The neutral Vac_O defect (3-fold site) in CaBi2SnO6 (space group R3) (40-atom cell) was studied in DFT-LDA, where its calculated largest eigenvalue gap in the neighborhood of the Fermi level equals 1.876 eV and its calculated energy of the lowest unoccupied state relative to the highest occupied state equals 1.876 eV.

Within rev-vdW-DF2, the (110) surface of TiWN (space group I41md) (8.9 Å film) is found to have a work function of 3.75 eV.

Within HSE06 hybrid DFT, the (100) surface of MnFe2Pt (space group I4/mmm) (7.2 Å film) (remark: not the ground state) is found to have a D(E) averaged from about 0.2 eV below to about 0.2 eV above E_F of 0.317 states/eV per atom, a spin polarization ratio near the Fermi energy of -31.28 % and a maximum site-projected spin moment of 4.302 μB.

MgY2Rh3(10-10) (space group P-3m1) (12.1 Å film) was studied in r2SCAN meta-GGA, where its nearest-neighbor distance averaged over all atoms equals 2.757 Å, its film thickness t from the outermost nuclear positions equals 10.87 Å and its smallest interatomic separation equals 2.645 Å.

Within GGA-PBEsol, the Hg_Zn defect in CaZnIn5 (space group P4/mmm) (1 in 4) is found to have a substitution energy of 0.05 eV.

ordered PbSe0.4Te0.6(11-20) (space group R-3m) (8.9 Å film) was studied in r2SCAN meta-GGA, where its valence band maximum below the vacuum level equals 4.90 eV.

YbPdBi (space group F-43m) was studied in r2SCAN meta-GGA, where its average volume per atom equals 25.1 Å^3/atom.

NiCu2Zn3 (space group P-3m1) was studied in r2SCAN meta-GGA, where its length of lattice vector a equals 4.102 Å, its c lattice constant equals 9.999 Å, its density equals 8.705 g/cm^3, its nearest-neighbor distance averaged over all atoms equals 2.485 Å and its smallest interatomic separation equals 2.472 Å.

Nb2MoSe6 (space group P-1) was studied in HSE06+D3(BJ), where its D(E) averaged from about 0.4 eV below to about 0.4 eV above E_F equals 0.236 states/eV per atom.

Within WC, NbRuCoAg (space group Pmmm) (remark: doubtful: the average over energy may be far from the value at the Fermi level itself, and can even change the other way) is found to have a spin polarization ratio near the Fermi energy of -42.07 %.

BaAuO2 (space group C2/m) was studied in TM, where its D(E) averaged from about 0.4 eV below to about 0.4 eV above E_F equals 1.106 states/eV per atom.

Within GGA-PBEsol, ordered In0.5Al0.25Ga0.25Ag3 (space group I4/mmm) is found to have an average volume per atom of 17.0 Å^3/atom.

Within HSE06 hybrid DFT, MgLaPd(10-10) (space group P-62m) (6.6 Å film) (remark: doubtful: it includes the strain energy of another functional's geometry) is found to have a surface formation energy of 1.01 J/m2.

Within SCAN+rVV10, YNbSi (space group P4/nmm) is found to have a D(E) averaged from about 0.2 eV below to about 0.2 eV above E_F of 0.994 states/eV per atom.

Within WC, CoPt5(10-10) (space group P-62m) (16.4 Å film) is found to have a magnetization M of 0.59 μB/atom.

Within MACE-MPA-0 (machine-learned potential), the neutral Ni_S defect (site 2 of 4) in Zr2NiS4 (space group Cm) (35-atom cell, from the pure elements) is found to have a defect formation energy of 3.70 eV.

ScAsTe(100) (space group P4/nmm) (5.8 Å film) was studied in HSE06 hybrid DFT (remark: doubtful: it includes the strain energy of another functional's geometry), where its surface formation energy equals 1.02 J/m2.

CuAlF6 (space group R-3) was studied in r2SCAN meta-GGA, where its energy at which optical absorption first reaches 10 per micrometre equals 2.067 eV, its R(589 nm) equals 20.64 %, its refractive index at a wavelength of 589 nm equals 2.520, its optical extinction coefficient at a wavelength of 589 nm equals 0.558, its refractive index at a wavelength of 193 nm equals 1.061 and its optical extinction coefficient at a wavelength of 193 nm equals 0.041.

The neutral Vac_Ge defect (6-fold site) in HfGe4SiN8 (space group R3m) (28-atom cell) was studied in PBE0 (remark: doubtful: the moment doesn't fit the electron count, so bands are partly filled on this k-mesh), where its calculated largest eigenvalue gap in the neighborhood of the Fermi level equals 0.583 eV, its calculated energy of the lowest unoccupied state relative to the highest occupied state equals 0.000 eV, its total magnetization of the cell equals 1.75 μB and its maximum site-projected spin moment equals 0.680 μB.

A neutral O interstitial in KNaTiF6 (space group P312) (27-atom cell) was studied in PBEsol+U, where its calculated largest eigenvalue gap in the neighborhood of the Fermi level equals 3.378 eV and its calculated energy of the lowest unoccupied state relative to the highest occupied state equals 3.378 eV.

BaNiF4(010) (space group Cmc2_1) (21.6 Å film) was studied in r2SCAN meta-GGA, where its electron affinity (EA) equals 4.04 eV.

The neutral Vac_Si defect (site 2 of 2) in SnSi2Ge3 (space group P6_3mc) (36-atom cell) was studied in r2SCAN meta-GGA (remark: doubtful), where its total magnetization of the cell equals 0.375 μB and its maximum site-projected spin moment equals 0.039 μB.

The Ni_Pt defect in Zr4PtAg (space group P4/mmm) (1 in 4) was studied in PET-OMat-S (machine-learned potential), where its substitution energy equals 1.32 eV.

Within r2SCAN meta-GGA, Ca6HfS8 (space group Fm-3m) is found to have an average volume per atom of 24.1 Å^3/atom.